Within r²SCAN+rVV10, the reaction O-H* + Hf(NMe2)4 → O-Hf(NMe2)3* + HNMe2 (Hf(NMe2)4 = tetrakis(dimethylamido)hafnium) at a full inhibitor layer of bis(dimethylamino)dimethylsilane (bound by SiMe2(NMe2)2 + H* → SiC4H12N* + C2H7N; 2.1 per nm²) on a-SiO2 (4.1 OH/nm²) (surface cell area 1.45 nm²) (remark: one patch of a glass that a learned potential made; the slab has a lower form) is found to have a length of the reacting H–N bond in the transition-state structure of 1.27 Å, a length of the reacting Hf–O bond in the transition-state structure of 3.63 Å, a length of the reacting O–H bond in the transition-state structure of 1.21 Å and a length of the reacting Hf–N bond in the transition-state structure of 2.16 Å.
A Zn atom (neighbours O at 1.87, 1.91 and 1.97 Å; nearest metal Ga at 3.05 Å; 2.57 Å from the defect) at an O vacancy (charge +1; the missing O was bonded to 2 Ga and 1 Zn; nearest metals Ga at 1.9 Å, Zn at 2.6 Å, Ga at 2.9 Å, Zn at 3.1 Å and Zn at 3.2 Å) in amorphous indium gallium zinc oxide with an atomic ratio of In:Ga:Zn = 1:1:2 was studied in HSE06 on r²SCAN geometries (remark: not checked against measurements; a learned potential made the glass; the isotropic part lacks core polarization; this form is never the stable one in HSE06), where its ⁶⁷Zn Fermi contact coupling constant equals 17.6 MHz, its zinc-67 principal hyperfine parameter A of smallest magnitude equals 14.7 MHz, its principal value of A(⁶⁷Zn) with the second-largest magnitude equals 16.1 MHz and its zinc-67 principal hyperfine parameter A of largest magnitude equals 21.9 MHz.
The reaction Hf(NMe2)4 → Hf(NMe2)3* + NMe2* (Hf(NMe2)4 = tetrakis(dimethylamido)hafnium) at a full inhibitor layer of pyridine (bound by pyridine → C5H4N* + ½ H2; 4.7 per nm²), less one molecule per cell, on bare W(110) (1.48 nm² cell, gas at 10 Pa) was studied in transition-state theory on rev-vdW-DF2//r²SCAN+rVV10 (remark: not checked against measurements; the inhibitors move aside, over an unknown barrier; with estimated vibrations), where its common logarithm of the forward reaction rate coefficient (per second, from the adsorbed state) at 250 °C equals -18.1.
the gas-phase reaction [InCl2Br]2 → 2 InCl2Br was studied in r²SCAN-D4//PBE0-D3(BJ), where its heat of dissociation at 298 K equals 124.4 kJ mol⁻¹.
The reaction SiH4(g) → SiH3* + H* (dissociative adsorption; SiH3 goes to the Ge atom and H to the Sn atom) at the two atoms of one dimer (bare Ge and bare Sn) on H-terminated Ge(001)-(2×1) except at the reaction site (2.56 nm² supercell) was studied in rev-vdW-DF2//r²SCAN+rVV10 (remark: r2SCAN+rVV10 missed its lab check on barriers), where its activation barrier relative to the adsorbed state equals 1.55 eV, its apparent activation energy (TS relative to the separated reactants) equals 1.30 eV, its backward reaction barrier equals 2.23 eV and its overall energy barrier (largest rise from any state to a later one) equals 1.55 eV.
the gas-phase dissociation Zn(tBu) → Zn + tBu was studied in CCSD(T)//ωB97X-D3(BJ) (remark: not checked against measurements), where its bond cleavage energy at 0 K equals 0.43 eV.
Within r2SCAN, migration of the fluorine interstitial in cubic Cu in No. 225 (remark: not checked against measurements) is found to have an activation barrier for 3D migration neglecting zero-point vibrational energy of 0.21 eV and a zero-point-corrected energy barrier to three-dimensional migration of 0.21 eV.
the gas-phase dissociation Ru(CO)4(PMe3)⁺ → Ru(CO)4 + PMe3⁺ was studied in ωB97M-V//ωB97X-D3(BJ) (remark: not checked against measurements), where its ΔE of dissociation at 0 K equals 3.10 eV.
The etch reaction YF3(s) + CH4(g) → YF2(CH3)(g) + HF(g) of crystalline YF3 in Pnma was studied in HSE06-D3(BJ)//r²SCAN+rVV10 (remark: only r2SCAN+rVV10 has a lab check's verdict), where its energy change of the overall reaction per etched atom equals 7.12 eV.
tetragonal (P42/nmc) HfO2 with Al on 6.25% of the cation sites and compensating vacancies on 1.56% of the O sites (clamped to the polar phase's (111) plane at -1% biaxial strain, in its own lowest orientation, one quasi-random Hf30Al2O63 cell) was studied in LDA (remark: not checked against measurements; the tetragonal cell is distorted, and is tetragonal only on average), where its smallest pseudocubic lattice constant equals 4.998 Å, its intermediate edge length of the pseudocubic cell equals 5.001 Å and its longest pseudocubic axis equals 5.121 Å.
Fluorine substituting for oxygen (F_O) in rock-salt MgO (ground-state configuration in each charge state) was studied in DD-r²SCAN (remark: not checked against measurements), where its diagonal component of the isotropic elastic dipole tensor, P_11 = P_22 = P_33 (charge state +1, E_F at VBM, positive for lattice expansion) equals 1.9 eV.
Within ωB97M-V/SMD//B3LYP-D4, the second transition state in the aqueous cleavage of the Si-Si bond of SiH2(OH)-Si(SiH3)2GeH3 (a cluster model of SiGe) by HF (3 further explicit waters, etchant at 1 mol/L, associative path; at this point: Si-Si breaks) is found to have a Si-Si Wiberg bond order (bond to the leaving group) of 0.11, a central Si atomic charge (IAO) of 1.41 e and a leaving-silicon IAO charge of -0.49 e.
Within r²SCAN+rVV10//rev-vdW-DF2, the reaction MoNCl2* → MoCl2* + N* on Mo/N-terminated β-Mo2N(001) (remark: this method puts whole depositions too far uphill) is found to have a reaction energy E_rxn, non-interacting separate adsorbates of -0.01 eV.
anatase TiO2 with 3 Ga for Ti and 3 Ta for Ti in 8 formula units (one quasi-random cell, stress-free, space group P1) was studied in HSE06 on r²SCAN+rVV10 geometries (remark: not checked against measurements), where its theoretical bandgap equals 3.76 eV.
Within r2SCAN, a zirconium–oxygen divacancy (V_Zr–V_O) in zircon-type ZrSiO4 (net charge -2 e) is found to have a Bader atomic charge at a single O site (distance to defect centre: 5.2 Å) of -1.62 e.
An H atom (of a hydroxyl; nearest O at 1.028 and 1.52 Å; its O has Zn at 2.04 Å (which has 5 O), Zn at 2.09 Å (4 O), In at 2.15 Å (6 O)) at interstitial H (charge +1; as a hydroxyl; nearest metals Zn at 2.5 Å, Zn at 2.7 Å, In at 2.7 Å, Zn at 2.7 Å and Ga at 2.8 Å) in amorphous In-Ga-Zn oxide (In:Ga:Zn = 1:3:6) was studied in LAK on r²SCAN geometries (remark: such values missed their lab check, which had only other elements; a learned potential made the glass; includes a lasting rearrangement of the glass), where its ²H NMR quadrupolar coupling parameter C_Q equals 0.134 MHz and its asymmetry parameter of the nuclear quadrupole interaction equals 0.09.